DFT results

gas-phase dissociative ionization e⁻ + SiMe2(NHtBu) → SiMe(NHtBu) + CH3⁺ + 2 e⁻; r2SCAN-D4//ωB97X-D3(BJ) (remark: not checked against measurements); thermochemical threshold at 0 K: 12.24 eV